Computed values

Calculations on Hf2ZrTaCo8 in R3m with r2SCAN yield a ρλ product along the least favorable axis of 25.0 ×10⁻¹⁶ Ω m² and a current spin polarisation P of 32 %.
Calculations on LiYbPb in P-6m2 with r2SCAN yield a ρλ product along the least favorable axis of 91.8 ×10⁻¹⁶ Ω m².
Calculations on Lu2Sc3S6 in C2/m with r2SCAN yield a ρλ product along the least favorable axis of 19.1 ×10⁻¹⁶ Ω m².
Calculations on La2PdSi3 in Imm2 with r2SCAN yield a ρλ product along the least favorable axis of 30.2 ×10⁻¹⁶ Ω m².
With r²SCAN+rVV10, we obtain for FrNbTe3 in P63mc a ρλ product along the least favorable axis of 148 ×10⁻¹⁶ Ω m².
With r2SCAN, we obtain for ZrSiAs in Pnma a ρλ product along the least favorable axis of 40.8 ×10⁻¹⁶ Ω m².
Calculations on Ca3Pd2Si2 in Pbcm with r2SCAN yield a ρλ product along the least favorable axis of 136 ×10⁻¹⁶ Ω m².
With r2SCAN, we obtain for Sr2NiCu3Si2 in P3m1 a ρλ product along the least favorable axis of 60.2 ×10⁻¹⁶ Ω m².
Calculations on BaLa3Ru in C2/m with r2SCAN yield a ρλ product along the least favorable axis of 36.4 ×10⁻¹⁶ Ω m².
Calculations on Zr2TaCu6 in P6/mmm with r2SCAN yield a ρλ product along the least favorable axis of 17.1 ×10⁻¹⁶ Ω m².
With r2SCAN, we obtain for Sr2ZnNbO6 in P21/c a ρλ product along the least favorable axis of 36.2 ×10⁻¹⁶ Ω m² and a current spin polarisation P of -100 %.
With r2SCAN, we obtain for V5Al2 in C2/m a ρλ product along the least favorable axis of 58.5 ×10⁻¹⁶ Ω m².